## fluorite CoSi₂ Σ17 (1 -5 5)/(-7 -1 1) asymmetric 61.9° grain boundary doped with interstitial carbon, MLFF-screened site, rank 56 out of 107 counting from the most stable, areal solute concentration 0.99 atoms/nm²
DFT (r2SCAN) results
remark: not checked against measurements; may depend on the cell's size
segregation energy from its most stable site in bulk CoSi2 (negative if bound): 0.85 eV